Simulation summary

At the r²SCAN level, La1 N5 Zr4 (I4/m, no. 87) shows a volume of 13.2 Å³/atom.